Q: What does MACE-MPA-0 (machine-learned potential) give for a Pt-on-Co substitution (PtCo) in Al6Rh2CoRu3 in No. 65 (substitution level 1/4)?
A: The substitution energy E_sub is -1.3 eV.

Task: estimate the HSE06 result for a Ga-on-Al substitution (GaAl) (site 3 of 3) in Al8CoLa2 in No. 65 (substitution level 1/24).
Answer: substitution energy E_sub 0.0 eV

Q: What does PBEsol give for Hf substituting for Ta in TaWGe in P31m (1 in 9)?
A: The substitution energy E_sub is -0.6 eV.

Task: estimate the r²SCAN+D3(BJ) result for a P-on-O substitution (PO) (site 4 of 11) in Ta2Bi4O11 in No. 2 (substitution level 1/22).
Answer: substitution energy E_sub 5.6 eV

Q: What does r2SCAN give for Nb substituting for Sc in ScRhIn5 in P4/mmm (1 in 4)?
A: The substitution energy E_sub is 2.2 eV.

Q: What does PBEsol give for Pt substituting for Ir (14-fold site) in RuIr2NiAl4 in P4mm (1 in 8)?
A: The substitution energy E_sub is 0.2 eV.

Task: estimate the PET-OMAD-S (machine-learned potential) result for an Al-on-Si substitution (AlSi) in Pd2Si in No. 129 (substitution level 1/8).
Answer: substitution energy E_sub -0.2 eV

Q: What does MACE-MPA-0 (machine-learned potential) give for C substituting for N (next to 1 Y and 5 Zr) in YZr2N3 in I4/mmm (1 in 15)?
A: The substitution energy E_sub is 1.4 eV.

Task: estimate the PBEsol result for Ag substituting for Rh (site 2 of 2) in HfRh6Sb in P4/mmm (1 in 24).
Answer: substitution energy E_sub 0.9 eV

Task: estimate the HSE06 result for Mg substituting for Ba (20-fold site) in orthorhombic Ba2SiO4 in Pnma (1 in 8) (remark: doubtful: it includes the strain energy of another functional's geometry).
Answer: substitution energy E_sub 2.1 eV

Task: estimate the HSE06+D3(BJ) result for a Te-on-S substitution (TeS) (site 6 of 7) in Mo3TiS7Se in No. 6 (substitution level 1/28) (remark: doubtful: it includes the strain energy of another functional's geometry).
Answer: substitution energy E_sub 1.5 eV

Task: estimate the AM05 result for a Sn-on-Ni substitution (SnNi) in D011 Al3Ni (substitution level 1/8) (remark: doubtful: it includes the strain energy of another functional's geometry).
Answer: substitution energy E_sub 3.6 eV

Q: What does HSE06+D3(BJ) give for Sb substituting for Te (site 3 of 3) in Pt5Se7Te3 in P1 (1 in 6) (remark: doubtful: it includes the strain energy of another functional's geometry)?
A: The substitution energy E_sub is -0.2 eV.

Q: What does HSE06 give for a Mo-on-Cr substitution (MoCr) in Hf2Cr2C3 in No. 2 (substitution level 1/10)?
A: The substitution energy E_sub is -0.9 eV.

Task: estimate the HSE06 result for a S-on-O substitution (SO) in K2H2MnOF5 in No. 11 (substitution level 1/4) (remark: not the ground state).
Answer: substitution energy E_sub 3.0 eV

Q: What does r²SCAN+SOC give for Zr substituting for W in WP2 in Cmc21 (1 in 12) (remark: doubtful: it includes the strain energy of another functional's geometry)?
A: The substitution energy E_sub is -1.3 eV.

Task: estimate the PET-OMat-S (machine-learned potential) result for an I-on-S substitution (IS) in In3Se2S in No. 12 (substitution level 1/6) (remark: doubtful: it includes the strain energy of another functional's geometry).
Answer: substitution energy E_sub 0.5 eV

Q: What does WC give for a P-on-C substitution (PC) (site 3 of 3) in Ge3SiC4 in No. 8 (substitution level 1/16) (remark: doubtful: it includes the strain energy of another functional's geometry)?
A: The substitution energy E_sub is -0.1 eV.

Q: What does r2SCAN give for Fe substituting for V in Fr2VBr6 in Fm-3m (1 in 4)?
A: The substitution energy E_sub is 2.3 eV.

Q: What does N12 give for an Au-on-Zn substitution (Au_Zn) (4-fold site) in VZn2O4 in No. 74 (substitution level 1/8) (remark: doubtful: it includes the strain energy of another functional's geometry)?
A: The substitution energy E_sub is 3.6 eV.

Task: estimate the r2SCAN result for an O-on-C substitution (OC) in AuMnY2C in No. 123 (substitution level 1/6).
Answer: substitution energy E_sub -4.6 eV

Task: estimate the GAM result for a Ta-on-Zr substitution (TaZr) in WZrO4 in No. 141 (substitution level 1/4).
Answer: substitution energy E_sub 3.3 eV

Q: What does r²SCAN+SOC give for a Br-on-B substitution (BrB) in AlB2-type MgB2 in No. 191 (substitution level 1/48)?
A: The substitution energy E_sub is 3.1 eV.

Q: What does PBEsol give for Cd substituting for Ag (site 1 of 2) in Ag6InSb in P-6m2 (1 in 18) (remark: doubtful)?
A: The substitution energy E_sub is 0.1 eV.

Q: What does PBEsol give for a Ge-on-Cu substitution (GeCu) in stannite-type SnHgCu2S4 (substitution level 1/8)?
A: The substitution energy E_sub is 1.7 eV.

Task: estimate the r2SCAN result for Ru substituting for Mg in chalcopyrite MgSiP2 in I-42d (1 in 10).
Answer: substitution energy E_sub 2.3 eV

Task: estimate the HSE06 result for Ge substituting for Sn in Ba3ScSn2O9 in P-3m1 (1 in 6).
Answer: substitution energy E_sub 0.1 eV

Q: What does r²SCAN+D3(BJ)-ATM give for Bi substituting for Mg in MgGeP2 in I-42d (1 in 10)?
A: The substitution energy E_sub is 3.4 eV.

Task: estimate the r2SCAN result for a Mo-on-Cu substitution (MoCu) in HgCu2SiSe4 in No. 31 (substitution level 1/8).
Answer: substitution energy E_sub 3.2 eV

Q: What does HSE06 give for a Zn-on-Au substitution (ZnAu) in SnAuZr4C2 in No. 187 (substitution level 1/4) (remark: doubtful: it includes the strain energy of another functional's geometry)?
A: The substitution energy E_sub is 0.4 eV.

Task: estimate the PET-OMat-S (machine-learned potential) result for a N-on-C substitution (NC) in Sc2C in No. 164 (substitution level 1/9).
Answer: substitution energy E_sub -2.5 eV

Task: estimate the LDA result for Se substituting for O in ilmenite-type LiNbO3 in R-3 (1 in 24) (remark: doubtful: it includes the strain energy of another functional's geometry).
Answer: substitution energy E_sub 4.9 eV